DFT results

Q: What does DFT (PBEsol) give for a (010)-oriented film of palladium nickel silicide PdNiSi2 (thickness t ≈ 12 Å (ordered-cell indices))?
A: The vacuum work function is 4.37 eV.